With r2SCAN molecular dynamics, we obtain for the recoil ejection of O from the surface of initially clean TiN(100) surface with O added to a coverage of 11.2 × 10¹⁴ cm⁻² (kick along the outward normal to the O atom, which has 2 O-Ti bonds to the surface and is outermost, 0.71 nm² cell at 0 K, one trajectory after a recoil of 10.04 eV) a normal kinetic energy of the O atom at 5.01 fs of 8.62 eV, a normal kinetic energy of the O atom at 10.73 fs of 5.71 eV, a normal kinetic energy of the O atom at 16.65 fs of 3.65 eV, a normal kinetic energy of the O atom at 25.47 fs of 2.26 eV, a normal kinetic energy of the O atom at 36.48 fs of 1.35 eV and a normal kinetic energy of the O atom at 49.93 fs of 0.88 eV.

Calculations on the recoil ejection of O from the surface of clean Ru(0001) surface after addition of 7.9 O/nm² (kick along the outward normal to the O atom, which has 3 O-Ru bonds to the surface and is outermost, 0.76 nm² cell at 0 K, one trajectory after a recoil of 5.819 eV) with r2SCAN molecular dynamics yield a normal kinetic energy of the O atom at 6.74 fs of 4.22 eV, a normal kinetic energy of the O atom at 15.64 fs of 1.85 eV, a normal kinetic energy of the O atom at 29.13 fs of 0.91 eV, a normal kinetic energy of the O atom at 43.7 fs of 0.55 eV and a normal kinetic energy of the O atom at 67.7 fs of 0.35 eV.